DFT-r2SCAN gives Zn-doped Σ9 (114)[1-10] symmetric tilt grain boundary of fcc Cu (substituting for Cu on the boundary plane, one solute atom per 1.08 nm²) (remark: this method missed its lab check) a segregation energy relative to a substitutional site in bulk Cu (negative = favorable segregation) of -0.01 eV.